Calculated properties

Q: What does hybrid DFT (HSE06) give for yttrium on the aluminum site near the interface of a-Al2O3 on a-InGa3Zn2O8 (at a depth of 0.2 Å in amorphous InGa3Zn2O8 from interface 1, 5-fold coordinated by O) (remark: one site in one model)?
A: The net magnetic moment (spin only) in charge state 0 is 0.00 Bohr magnetons, the closest-neighbor bond length of the Y atom, to O, charge state 0 is 2.109 Å and the IAO atomic charge of Y for the defect in charge state 0 is 1.26 e.

Q: What does hybrid DFT (HSE06) give for near-interfacial C-site Si in the Al2O3/4H-SiC(0001) system (interface 2: Al2O3 on the (000-1) C-polar face of 4H-SiC, site 3.2 Å into the 4H-SiC, 4 Si neighbours) (remark: one site in one model)?
A: The net magnetic moment (spin only) in charge state +2 is 0.00 Bohr magnetons, the Si–Si bond length, the shortest bond of the Si atom, in charge state +2 is 2.193 Å and the IAO atomic charge of Si for the defect in charge state +2 is -0.04 e.

Task: estimate the hybrid DFT (HSE06) result for a near-interface Ga dangling bond (three As neighbours) with an extra F, HfO2 on GaAs(110) (d = 0.9 Å into GaAs, measured from interface 1 (HfO2 on the upper (110) face of GaAs)) (remark: one site in one model; the passivant also bonds to other atoms).
Answer: net magnetic moment (spin only) in charge state 0 0.00 Bohr magnetons, closest-neighbor bond length of the F atom, to Ga, charge state 0 1.964 Å and IAO atomic charge of F for the defect in charge state 0 -0.48 e

Task: estimate the hybrid DFT (HSE06) result for interstitial H near the Al2O3/Si(001) interface (0.2 Å into the amorphous Al2O3 from interface 1, the upper (001) face of Si against Al2O3, bonded to 1 O at charge +1, bonded to 1 Si at charge -1) (remark: one site in one model).
Answer: net magnetic moment (spin only) in charge state -1 0.00 Bohr magnetons, closest-neighbor bond length of the H atom, to Si, charge state -1 1.490 Å and IAO atomic charge of H for the defect in charge state -1 -0.15 e

Task: estimate the hybrid DFT (HSE06) result for interstitial O near the interface of Al2O3 on GaN(0001) (3.8 Å into the amorphous Al2O3 from interface 1, the Ga face, (0001), of GaN against Al2O3, bonded to 2 Al + 1 O at charge 0, bonded to 3 Al at charge -2) (remark: one site in one model).
Answer: net magnetic moment (spin only) in charge state -2 0.00 Bohr magnetons, closest-neighbor bond length of the O atom, to Al, charge state -2 1.793 Å and IAO atomic charge of O for the defect in charge state -2 -0.94 e

Q: What does hybrid DFT (HSE06) give for an O vacancy with 2 N in place of 2 O beside it near the interface of amorphous SiO2 on β-Ga2O3(-201) (1.0 Å into the β-Ga2O3 from interface 1) (remark: one site in one model; involves a charge at which two N have bonded as N2 or its anion)?
A: The net magnetic moment (spin only) in charge state +4 is 0.00 Bohr magnetons.

Task: estimate the hybrid DFT (HSE06) result for model 3 of an O vacancy near the interface of SiO2 on polar 4H-SiC faces (in a-SiO2 0.8 Å from interface 1, the Si-face 4H-SiC(0001)/a-SiO2 interface, site bound to 2 Si) (remark: one site in one model).
Answer: net magnetic moment (spin only) in charge state +1 1 Bohr magnetons, shortest Si-Si distance across the vacancy in charge state +1 3.20 Å and largest atomic Hirshfeld spin population, on Si, charge state +1 0.64 Bohr magnetons

Q: What does hybrid DFT (HSE06) give for missing O atom with F added, near the boundary of amorphous ZrO2 on amorphous Al2O3 (within non-crystalline Al2O3, 0.9 Å from interface no. 1) (remark: one site in one model)?
A: The net magnetic moment (spin only) in charge state +1 is 0.00 Bohr magnetons, the closest-neighbor bond length of the F atom, to Al, charge state +1 is 1.753 Å and the IAO atomic charge of F for the defect in charge state +1 is -0.53 e.

Q: What does hybrid DFT (HSE06) give for a near-interface Ge vacancy in GeO2/Ge(001) (0.9 Å into the Ge from interface 1, at a site bonded to 2 Ge + 2 O) (remark: one site in one model)?
A: The net magnetic moment (spin only) in charge state -3 is 1 Bohr magnetons, the shortest distance between neighbouring atoms across the vacancy, O-Ge, charge state -3 is 1.82 Å and the largest atomic Hirshfeld spin population, on Ge, charge state -3 is 0.16 Bohr magnetons.

Q: What does hybrid DFT (HSE06) give for interstitial H near the interface of HfO2 on In-terminated InP(001) (6.2 Å into the InP from interface 2, the lower cation-terminated (001) face of InP against HfO2, bonded to 1 P at charge +1, bonded to 1 In at charge -1) (remark: one site in one model)?
A: The net magnetic moment (spin only) in charge state 0 is 1 Bohr magnetons, the closest-neighbor bond length of the H atom, to P, charge state 0 is 1.452 Å, the IAO atomic charge of H for the defect in charge state 0 is -0.01 e and the largest atomic Hirshfeld spin population, on In, charge state 0 is 0.32 Bohr magnetons.

Task: estimate the HSE06+D3(BJ) result for W-on-Hf substitution near the interface between an amorphous HfO2 overlayer and a WS2 monolayer (at a depth of 5.7 Å in amorphous HfO2 from interface 1, 6-fold coordinated by O) (remark: one site in one model).
Answer: net magnetic moment (spin only) in charge state 0 2 Bohr magnetons, closest-neighbor bond length of the W atom, to O, charge state 0 1.871 Å, IAO atomic charge of W for the defect in charge state 0 1.58 e and largest atomic Hirshfeld spin population, on W, charge state 0 1.47 Bohr magnetons

Task: estimate the HSE06+D3(BJ) result for S on O's site near the interface of amorphous HfO2 on monolayer MoS2 (5.5 Å into the amorphous HfO2 from interface 2, at a site bonded to 3 Hf) (remark: one site in one model; its depth differs with its charge).
Answer: net magnetic moment (spin only) in charge state +2 0.00 Bohr magnetons, closest-neighbor bond length of the S atom, to O, charge state +2 1.668 Å and IAO atomic charge of S for the defect in charge state +2 0.18 e

Q: What does hybrid DFT (HSE06) give for a substitutional S at the N dangling-bond site (two Si neighbours) close to the Si3N4/GaN polar-face interfaces (Ga-face (0001) GaN/a-Si3N4 interface 1, 5.4 Å into the Si3N4) (remark: one site in one model)?
A: The net magnetic moment (spin only) in charge state 0 is 0.00 Bohr magnetons, the closest-neighbor bond length of the S atom, to Si, charge state 0 is 2.077 Å and the IAO atomic charge of S for the defect in charge state 0 is -0.44 e.

Task: estimate the hybrid DFT (HSE06) result for the Ti_Si–H complex near the Si(001)/Si4O5N2 interface (in the silicon, 3.1 Å away from interface 1) (remark: one site in one model).
Answer: net magnetic moment (spin only) in charge state -1 0.00 Bohr magnetons

Q: What does hybrid DFT (HSE06) give for O interstitial near the amorphous HfO2/amorphous InGaZn4O7 interface (at a depth of 2.4 Å in amorphous HfO2 from interface 1, bonded to 3 Hf + 1 O for q = +2 and to 4 Hf for q = -2) (remark: one site in one model; its depth differs with its charge)?
A: The net magnetic moment (spin only) in charge state +1 is 1 Bohr magnetons, the O–O bond length, the shortest bond of the O atom, in charge state +1 is 1.302 Å, the IAO atomic charge of O for the defect in charge state +1 is -0.23 e and the largest atomic Hirshfeld spin population, on O, charge state +1 is 0.54 Bohr magnetons.

Task: estimate the hybrid DFT (HSE06) result for Cl interstitial near the amorphous SiO2/amorphous InGaZnO4 interface (0.1 Å deep in the amorphous InGaZnO4 measured from interface #2, number of bonds: 1 to O for charge +1 e, 1 to In and 1 to Si for charge -1 e) (remark: one site in one model).
Answer: net magnetic moment (spin only) in charge state 0 1 Bohr magnetons, closest-neighbor bond length of the Cl atom, to In, charge state 0 2.714 Å, IAO atomic charge of Cl for the defect in charge state 0 -0.06 e and largest atomic Hirshfeld spin population, on Cl, charge state 0 0.46 Bohr magnetons

Q: What does hybrid DFT (HSE06) give for interstitial O near the interface of monoclinic HfO2(001) on amorphous SiO2 (2.3 Å into the monoclinic HfO2 from interface 2, bonded to 3 Hf at charge 0, bonded to 3 Hf at charge -2) (remark: one site in one model; the defect moves or rebonds away from this site)?
A: The net magnetic moment (spin only) in charge state -1 is 1 Bohr magnetons, the closest-neighbor bond length of the O atom, to Hf, charge state -1 is 2.030 Å, the IAO atomic charge of O for the defect in charge state -1 is -0.74 e and the largest atomic Hirshfeld spin population, on O, charge state -1 is 0.59 Bohr magnetons.

Q: What does hybrid DFT (HSE06) give for interstitial O near the interface of amorphous Al2O3 on amorphous InGaZnO4 (1.5 Å into the amorphous InGaZnO4 from interface 2, bonded to 1 Al + 1 O at charge 0, bonded to 1 Al + 2 In at charge -2) (remark: one site in one model)?
A: The net magnetic moment (spin only) in charge state -2 is 0.00 Bohr magnetons, the closest-neighbor bond length of the O atom, to Al, charge state -2 is 1.846 Å and the IAO atomic charge of O for the defect in charge state -2 is -0.88 e.

Q: What does hybrid DFT (HSE06) give for interstitial O near the interface of amorphous HfO2 on amorphous InGaZnO4 (1.6 Å into the amorphous InGaZnO4 from interface 1, bonded to 1 In + 1 O + 1 Zn at charge 0, bonded to 1 Hf + 1 In + 1 Zn at charge -2) (remark: one site in one model)?
A: The net magnetic moment (spin only) in charge state -1 is 1 Bohr magnetons, the closest-neighbor bond length of the O atom, to Zn, charge state -1 is 2.161 Å, the IAO atomic charge of O for the defect in charge state -1 is -0.58 e and the largest atomic Hirshfeld spin population, on O, charge state -1 is 0.84 Bohr magnetons.

Task: estimate the rev-vdW-DF2 on r2SCAN+rVV10 geometries result for one Cl atom on free-standing monolayer h-BN with a four-vacancy pore of one removed N and its three neighbours, its 6 rim atoms exchanged for O (at its landing site).
Answer: total magnetic moment 1 Bohr magnetons

Q: What does hybrid DFT (HSE06) give for Mn interstitial within a freestanding 2H-MoSe2 monolayer (remark: the same atoms are lower as another defect; may be a broken-symmetry spin state; such sites, shapes and spins missed their lab check)?
A: The total spin moment, charge state +1 is 2 Bohr magnetons and the total spin moment, charge state -1 is 2 Bohr magnetons.

Q: What does hybrid DFT (HSE06) give for N on Si's site with added H near the interface of HfO2 on Si(001) (1.8 Å into the Si from interface 1, the upper (001) face of Si against HfO2) (remark: one site in one model; the passivant doesn't stay bonded at the defect)?
A: The net magnetic moment (spin only) in charge state +2 is 0.00 Bohr magnetons.

Task: estimate the hybrid DFT (HSE06) result for O_i near the SiO2/GaN interface, both polar faces of GaN (3.0 Å into the GaN from interface 1, the Ga face, (0001), of GaN against SiO2, bonded to 4 Ga at charge +2, bonded to 3 Ga + 1 N at charge 0) (remark: one site in one model).
Answer: net magnetic moment (spin only) in charge state 0 0.00 Bohr magnetons, closest-neighbor bond length of the O atom, to N, charge state 0 1.438 Å and IAO atomic charge of O for the defect in charge state 0 -0.50 e

Q: What does hybrid DFT (HSE06) give for H_i near the interfaces of the ZrO2/SiO2/Si(001) stack (located 1.0 Å into the amorphous ZrO2 film from interface 3, the second SiO2/ZrO2 interface, attached to 1 O at charge +1 and to 2 Zr at charge -1) (remark: one site in one model; its depth differs with its charge)?
A: The net magnetic moment (spin only) in charge state -1 is 0.00 Bohr magnetons, the closest-neighbor bond length of the H atom, to Zr, charge state -1 is 1.992 Å and the IAO atomic charge of H for the defect in charge state -1 is -0.36 e.

Task: estimate the hybrid DFT (HSE06) result for interstitial O near the Al2O3/Ga-terminated GaAs(001) interface (8.1 Å into the GaAs from interface 2, the lower cation-terminated (001) face of GaAs against Al2O3, bonded to 1 As + 1 Ga at charge 0, bonded to 4 Ga at charge -2) (remark: one site in one model).
Answer: net magnetic moment (spin only) in charge state -1 1 Bohr magnetons, closest-neighbor bond length of the O atom, to Ga, charge state -1 1.939 Å, IAO atomic charge of O for the defect in charge state -1 -0.80 e and largest atomic Hirshfeld spin population, on As, charge state -1 0.31 Bohr magnetons

Q: What does hybrid DFT (HSE06) give for interstitial O near the interface of SiO2 on Si(001) under 1.5% biaxial tension (0.5 Å into the Si from interface 1, bonded to 2 Si at charge 0) (remark: one site in one model; the defect moves or rebonds away from this site)?
A: The net magnetic moment (spin only) in charge state 0 is 0.00 Bohr magnetons, the closest-neighbor bond length of the O atom, to Si, charge state 0 is 1.613 Å and the IAO atomic charge of O for the defect in charge state 0 is -0.90 e.

Q: What does hybrid DFT (HSE06) give for a Si vacancy with added H near the interface of SiO2 on Si0.75Ge0.25(001) strained to Si (3.5 Å from interface 1 on the Si0.75Ge0.25 side) (remark: one site in one model; the defect moves or rebonds away from this site)?
A: The net magnetic moment (spin only) in charge state 0 is 1 Bohr magnetons, the closest-neighbor bond length of the H atom, to Si, charge state 0 is 1.507 Å, the IAO atomic charge of H for the defect in charge state 0 is -0.12 e and the largest atomic Hirshfeld spin population, on Si, charge state 0 is 0.48 Bohr magnetons.

Q: What does hybrid DFT (HSE06) give for magnesium on the indium site near the interface of a-HfO2 on a-In3GaZn2O8 (at a depth of 1.1 Å in amorphous In3GaZn2O8 from interface 2, 6-fold coordinated by O) (remark: one site in one model)?
A: The net magnetic moment (spin only) in charge state -1 is 0.00 Bohr magnetons, the closest-neighbor bond length of the Mg atom, to O, charge state -1 is 2.050 Å and the IAO atomic charge of Mg for the defect in charge state -1 is 1.64 e.

Q: What does hybrid DFT (HSE06) give for interstitial O near the interface of orthorhombic Hf0.5Zr0.5O2(100) on amorphous SiO2 (0.4 Å into the orthorhombic Hf0.5Zr0.5O2 from interface 1, bonded to 1 Hf + 2 O at charge +2, bonded to 1 Hf + 1 Si + 1 Zr at charge -2) (remark: one site in one model)?
A: The net magnetic moment (spin only) in charge state +2 is 0.00 Bohr magnetons, the O–O bond length, the shortest bond of the O atom, in charge state +2 is 1.391 Å and the IAO atomic charge of O for the defect in charge state +2 is 0.03 e.

Q: What does hybrid DFT (HSE06) give for an Al vacancy near the interface of pseudomorphic Al0.5Ga0.5N on GaN(0001) (4.1 Å from interface 1 toward the Al0.5Ga0.5N interior, Ga-face ((0001)) GaN abutting Al0.5Ga0.5N, 4 N neighbour shell) (remark: one site in one model)?
A: The net magnetic moment (spin only) in charge state -2 is 1 Bohr magnetons, the shortest N-N distance across the vacancy in charge state -2 is 3.52 Å and the largest atomic Hirshfeld spin population, on N, charge state -2 is 0.74 Bohr magnetons.

Q: What does hybrid DFT (HSE06) give for a near-interface Si vacancy in Si3N4/Si(111) (1.7 Å deep on the Si side of interface 1, 4 Si bonds at the site) (remark: one site in one model)?
A: The net magnetic moment (spin only) in charge state -1 is 1 Bohr magnetons, the shortest Si-Si distance across the vacancy in charge state -1 is 2.59 Å and the largest atomic Hirshfeld spin population, on Si, charge state -1 is 0.45 Bohr magnetons.

Q: What does hybrid DFT (HSE06) give for an adatom of F on free-standing monolayer GeSe (puckered) (remark: such sites, shapes and spins missed their lab check)?
A: The total spin moment, charge state +1 is 0.0 Bohr magnetons, the minimum F–Ge distance for defect charge +1 is 1.73 Å, the vertical distance of F above the outermost atomic plane, charge +1 is 1.07 Å, the Bader net charge on fluorine in charge state +1 is -0.73 e, the total spin moment, charge state 0 is 1 Bohr magnetons and the minimum F–Ge distance for defect charge 0 is 1.78 Å.